{"formula": "S at the fcc Cu Σ13(431)[-111] STGB", "case": "1.02 solute atoms/nm²", "xc": "RPBE", "remark": "the same calculation in r2SCAN missed its lab check", "strongest-binding-site segregation energy, relative to the most stable site in bulk Cu (negative if bound) [eV]": -0.93}